At the PBEsol level, Rh₃Al (P4/mbm) (on the lattice of Pd3Al) shows a phonon-limited basal-plane resistivity at 300 K of 26.61 uOhm cm, a phonon-limited electrical resistivity ρc at 300 K of 18.54 uOhm cm, a λe-ph of 0.378 and a mean free path le of conduction electrons at 300 K of 4.560 nm.
According to r²SCAN, Pt2CuAl (P4/mmm) has a phonon-limited basal-plane resistivity at 300 K of 12.35 uOhm cm, a phonon-limited electrical resistivity ρc at 300 K of 9.003 uOhm cm, a λe-ph of 0.171 and a mean free path le of conduction electrons at 300 K of 19.56 nm.
According to r²SCAN, YAgCuSi₂ (I4̄m2) has a phonon-limited basal-plane resistivity at 300 K of 10.60 uOhm cm, a phonon-limited electrical resistivity ρc at 300 K of 11.85 uOhm cm, a λe-ph of 0.199 and a mean free path le of conduction electrons at 300 K of 19.23 nm.
According to PBEsol, TaNbSi₃C₅ (P3m1) (at 4.5 GPa) has a phonon-limited basal-plane resistivity at 300 K of 108.7 uOhm cm, a phonon-limited electrical resistivity ρc at 300 K of 415.0 uOhm cm, a λe-ph of 0.967 and a mean free path le of conduction electrons at 300 K of 1.879 nm.